Compound, Symmetry, System, Functional, Remark, Result
MoVSeTe3, C2/m, -, HSE, doubtful: it includes the strain energy of another functional's geometry, formation energy -0.38 eV per atom
In3ZnPd4Ba2, No. 21, "neutral Ba vacancy, supercell of 30 atoms", HSE, -, density of states within about 0.4 eV of the Fermi level 0.409 states/eV per atom
Al2Ag6La, No. 123, "neutral La vacancy, 36-atom supercell, referenced to the pure elements", r²SCAN, -, formation energy 4.25 eV
BaCuP2O7, P-1, "Sr substituting for Ba, 1 in 4", r²SCAN, -, lattice constant a 5.221 Å; lattice constant b 7.349 Å; lattice constant c 7.527 Å; mean distance from the doped site to its 10 nearest neighbours 2.817 Å; change in volume per atom -2.151 %
AuMg7, No. 225, "Pb-for-Mg substitution (next to 12 Mg), substituted fraction x = 1/56", HISS, doubtful, density of states within about 0.4 eV of the Fermi level 0.403 states/eV per atom
Al4InPt3Ca2, No. 115, "neutral interstitial Ca, 30-atom supercell, referenced to the pure elements", r²SCAN, -, formation energy 2.47 eV
rhombohedral perovskite NbKO3, -, -, r²SCAN, -, mean electron effective mass 0.79 electron masses
eulytine (Bi4Si3O12), -, "Cu-for-Si substitution, substituted fraction x = 1/6", r²SCAN, -, mean distance from the doped site to its 4 nearest neighbours 1.820 Å; change in volume per atom -1.023 %
AlIn4Mg3Ba2, No. 115, "Pb-for-In substitution (site 3 of 3), substituted fraction x = 1/16", HSE, -, substitution energy -0.22 eV
WSn3Cd3O12, No. 146, "neutral O vacancy (site 1 of 4), supercell of 38 atoms", DD-PBE0, -, calculated widest gap near the Fermi level 2.840 eV; calculated gap between filled and empty levels 2.840 eV
Ag3AsO4, No. 218, "Pt-for-Ag substitution, substituted fraction x = 1/12", HSE, -, density of states within about 0.4 eV of the Fermi level 0.050 states/eV per atom
Zr2Hf3Ge3, No. 193, "Ta-for-Zr substitution, substituted fraction x = 1/8", HSE12, -, density of states within about 0.4 eV of the Fermi level 0.333 states/eV per atom
GaRbFr2F6, No. 225, -, HSE, -, calculated widest gap near the Fermi level 7.896 eV; calculated gap between filled and empty levels 7.896 eV
ZnCu14Ge, No. 38, -, r2SCAN+D3(BJ)-ATM+SOC, -, density of states within about 0.4 eV of the Fermi level 0.296 states/eV per atom
GaSF, -, "Cd-for-Ga substitution in a sheet, substituted fraction x = 1/12", r²SCAN, -, calculated widest gap near the Fermi level 3.890 eV; calculated gap between filled and empty levels 0.049 eV
Pt3RhNb4, No. 123, -, PET-OMAD-S (machine-learned potential), -, bulk modulus 221 GPa
Ir2PuSi2, No. 129, -, r²SCAN, not the ground state, density of states within about 0.2 eV of the Fermi level 0.726 states/eV per atom; spin polarisation near the Fermi level 33.30 %; largest spin moment on one atom 4.832 μB
Ti2Hf2SSe7, No. 156, -, DFT-LDA, doubtful: it includes the strain energy of another functional's geometry, formation energy -1.31 eV per atom
WNb, No. 227, "(111) face, 14.8 Å slab", HISS, -, density of states within about 0.2 eV of the Fermi level 0.694 states/eV per atom
Nb2Se3, -, "Ta-for-Nb substitution (site 1 of 2) in a sheet, substituted fraction x = 1/14", GGA-PBEsol, -, density of states within about 0.4 eV of the Fermi level 0.384 states/eV per atom
In5NP2As2, Cm, "neutral In vacancy (site 3 of 5), 30-atom cell, from the pure elements", HSE, doubtful: it includes the strain energy of another functional's geometry, formation energy 3.23 eV
In2Au3PdNi3, No. 8, -, HSE, -, volume 15.4 Å³ per atom
Cs3HSe2O8 phase III, -, "K-for-Cs substitution (9-fold site), substituted fraction x = 1/6", r²SCAN, "doubtful: the cells may differ in a second way, such as a distortion that only some of them made, so their differences needn't come from the stated change", substitution energy 0.21 eV
SnPb5S4Se2, No. 164, "(10-10) face, 7.3 Å slab", HSE, -, ionization potential 5.34 eV